Calculated properties

DFT-r2SCAN predicts that GeLi₂Pd₂ (R3̄m) has an ωp (E ∥ c) of 5.18 eV.